crystal, symmetry, method, remark, result
CdZn₂SeTe₂, P3m1, PBE+D3, doubtful: the gap is so narrow that the bands may be inverted, harmonic mean of the directional hole effective masses 0.153 m₀
HfZrSiGeO₈, I4̄, LDA, -, harmonic mean of the directional hole effective masses 1.504 m₀
Mg₂Cd₂HgS₅, R3m, PBEsol, -, harmonic mean of the directional hole effective masses 0.340 m₀; Hill-averaged shear modulus G_H 17.17 GPa; E_VRH 47.02 GPa; c11 89.05 GPa; c12 48.65 GPa
In₂Al₂S₅O, C2, WC, -, harmonic mean of the directional hole effective masses 0.477 m₀
Al₄PAsSb₂, Cm, r²SCAN, -, harmonic mean of the directional hole effective masses 0.237 m₀
LiAg₃Cl₄, C2/m, PBE, doubtful, harmonic mean of the directional hole effective masses 0.993 m₀
ordered Mg₀.₈Zn₀.₂O, Immm, r²SCAN, doubtful, harmonic mean of the directional hole effective masses 2.097 m₀
In2PBr, Pmn21, r²SCAN, -, harmonic mean of the directional hole effective masses 0.424 m₀